First-principles data

- Ta2C (0001)–Tl (0001) interface: r²SCAN+rVV10 work of separation 2.21 J/m², work of adhesion (at most twice the metal's surface energy) 0.938 J/m², contact angle 0 degrees, spacing 2.52 Å